With rev-vdW-DF2, we obtain for AlBrI₃ adsorbed on Al₃Sc(111) exposing both Al and Sc atoms (remark: some starts fell apart, so it may be short-lived) a shortest interfacial I–Sc bond, adsorbate I to surface Sc of 3.09 Å, a length of the Al–Br bond in the adsorbed state of 2.27 Å and a length of the Al–I bond in the adsorbed state of 2.62 Å.